First-principles data

* ruthenium metal (P63/mmc, No. 194), migration of a substitutional Mo impurity atom into a neighboring V_Ru, d = 2.7 Å, Δ(x, y, z) = (1, 1, 0) in fractional coordinates: LAK + a wind-force scattering model (remark: the same calculation in r2SCAN missed its lab check; its sign is often wrong in transition metals) electron-wind coefficient K, the wind's effective charge times the resistivity (negative if pushed along the electron flow) (current along the jump) 175 μΩ cm
* tungsten (Im-3m, No. 229), migration of a substitutional Ag impurity atom into a neighboring V_W, d = 2.74 Å, Δ(x, y, z) = (0.5, 0.5, 0.5) in fractional coordinates: RPBE + a wind-force scattering model (remark: the same calculation in r2SCAN missed its lab check; its sign is often wrong in transition metals) electron-wind coefficient K, the wind's effective charge times the resistivity (negative if pushed along the electron flow) (current along the jump) -83 μΩ cm